Computed values

According to PBEsol, FeCoSb2PS in Pm (2 + 2 superlattice) has a net moment of 0.11 μB/atom. According to PBEsol0, trigonal YScIn₂Al₂N₆ in P3m1 (1 + 1 superlattice) has a theoretical band gap of 3.23 eV.